Simulation summary

DD-PBE0 on HSE06 geometries predicts that a substitutional Ti impurity at the Hf site in o-HfO2 (Pca2_1) (charge +1, spin 1/2, about C1 symmetry, nucleus: Ti with 7 O at 1.89 to 2.26 Å, part of the defect, 2.14 Å from the atom with the most spin) (remark: transition-metal guests' couplings missed their lab check; a lower, rearranged state exists; the electron may be partly the host's own; the orbital term is left out, and may be large) has an axial component of the ⁴⁷Ti hyperfine tensor, (A∥ − a_iso)/2 of -0.24 MHz.